{"formula": "C10H6B2F4N4", "sg": "C2/m", "case": "at 2 GPa", "xc": "HISS", "calculated smallest direct gap [eV]": 5.288}
{"formula": "In₂NiAu", "sg": "P3m1", "xc": "DFT-PBEsol", "energy of formation [eV/atom]": 0.09}
{"formula": "NiRu₂Ti", "sg": "I4̄m2", "xc": "SevenNet-0 (machine-learned potential)", "volume [Å³/atom]": 13.5}
{"formula": "NiSr₃O₄", "sg": "R3̄c", "xc": "DFT (r2SCAN)", "density [g/cm³]": 5.154, "mean distance to the nearest neighbour [Å]": 2.185, "lattice constant a [Å]": 7.453, "lattice constant c [Å]": 15.49, "mean distance from the Sr site to its 7 nearest neighbours [Å]": 2.633}
{"formula": "MnGeF₆", "sg": "P1̄", "xc": "DFT-PBEsol", "bulk modulus [GPa]": 19}
{"formula": "CH₃Cl", "sg": "Cmc2₁", "xc": "HSE06+D3", "calculated band gap [eV]": 7.21}
{"formula": "AuAlSnSe4", "sg": "I-4", "xc": "MACE-MPA-0 (machine-learned potential)", "elastic constant C44 [GPa]": 16.71, "Poisson's ratio (Hill average)": 0.318, "longitudinal speed of sound in a polycrystal [km/s]": 2.874, "transverse speed of sound in a polycrystal [km/s]": 1.485, "elastic Debye temperature [K]": 164.2}
{"formula": "AlAu₂BSe₄", "sg": "I4̄", "xc": "hybrid DFT (HSE06)", "mean electron mass [m_e]": 0.12}
{"formula": "Zr5Mo2", "sg": "I4/mmm", "xc": "PET-OMat-S (machine-learned potential)", "elastic constant C44 [GPa]": 45.14, "Poisson's ratio (Hill average)": 0.325, "longitudinal speed of sound in a polycrystal [km/s]": 4.712, "transverse speed of sound in a polycrystal [km/s]": 2.401, "elastic Debye temperature [K]": 291.1}
{"formula": "Pt₉FeV₂", "sg": "P4/mmm", "xc": "r2SCAN+rVV10", "remark": "doubtful: it includes the strain energy of another functional's geometry", "energy of formation [eV/atom]": -0.45}
{"formula": "BiKSSe", "sg": "R3m", "case": "ordering with R3m symmetry, 50% of pairs unlike", "xc": "hybrid DFT (HSE06)", "calculated band gap [eV]": 1.89}
{"formula": "Ba₂CdPBi", "sg": "Cmc2₁", "xc": "SCAN+rVV10", "onset of strong absorption (10 per μm) [eV]": 1.711, "reflectance at 589 nm [%]": 41.21, "refractive index at 589 nm": 4.217, "extinction coefficient at 589 nm": 1.214, "refractive index at 193 nm": 1.205, "extinction coefficient at 193 nm": 1.728}
{"formula": "Cs3LiPd2H4", "sg": "Amm2", "xc": "vdW-DF3-opt1", "energy of formation [eV/atom]": -0.24}
{"formula": "Hf7AlC2N2", "sg": "Pmm2", "case": "+3% biaxial strain in the (001) plane, other dimensions held", "xc": "DFT-PBEsol", "density of states within about 0.4 eV of the Fermi level [states/eV per atom]": 0.503, "energy relative to the unstrained cell [meV/atom]": 38.39, "mean in-plane stress, positive in tension [GPa]": 12.75}
{"formula": "C6Cl4O2", "sg": "P21/c", "case": "+1.5% biaxial strain in the (001) plane, other dimensions held", "xc": "DSH", "calculated smallest direct gap [eV]": 4.531}
{"formula": "HfSrBaS₄", "sg": "Cmmm", "case": "biaxial ε_∥ = -0.5%, (001) plane", "xc": "BLYP", "calculated smallest direct gap [eV]": 0.658}